Computed values

When a single W adatom on the Cu(100) surface alloy with 25 at.% Mn in the outermost layer is calculated with RPBE (remark: the same calculation in r2SCAN+rVV10 missed its lab check on metal adatoms; the adatom is metastable, as it's lower once it enters or rearranges the surface; functionals disagree on its spin; the added element's arrangement is assumed), the energy change on adsorbing an isolated atom on the surface (negative if bound) is -3.937 eV.
When a single Mo adatom on the Ru(0001) surface alloy with 25 at.% Pd in the outermost layer is calculated with r2SCAN+rVV10 (remark: this method missed its lab check on metal adatoms; the added element's arrangement is assumed), the energy change on adsorbing an isolated atom on the surface (negative if bound) is -5.138 eV.
When a single W adatom on Mo(110) with W in a quarter of its top layer is calculated with RPBE (remark: the same calculation in r2SCAN+rVV10 missed its lab check on metal adatoms; the added element's arrangement is assumed), the energy change on adsorbing an isolated atom on the surface (negative if bound) is -6.145 eV.